Computed values

trigonal Ga3As2Sb (#157), (10-10) slab, d_slab = 12.3 Å by LDA -> computed electronic band gap 0.73 eV
Ga5Al2As6Sb (R3m), neutral Ga vacancy (site 5 of 5), 42-atom cell by HSE (remark: doubtful) -> total spin magnetic moment of the cell 1 μ_B, maximum local spin moment 0.195 μ_B
Zr3AlS (Cmcm), neutral S-on-Al antisite, 30-atom cell, from the pure elements by LDA (remark: doubtful: it includes the strain energy of another functional's geometry) -> formation enthalpy -1.78 eV
monoclinic TcBa3O6 (#12), (010) slab, d_slab = 12.0 Å by BEEF-vdW (remark: doubtful: it includes the strain energy of another functional's geometry) -> specific surface energy 0.61 J m⁻²